Calculated properties

With AM05, we obtain for BaPdCuGa in R3m (+1.5% biaxial strain parallel to (0001)) a volume of 23.3 Å³ per atom.